First-principles data

DFT (r2SCAN) gives Y6AlSn [P4/mmm] (on the lattice of Sc6AlSn) a density of electronic states g(E) within roughly 0.2 eV on either side of the Fermi level of 0.958 states/eV per atom.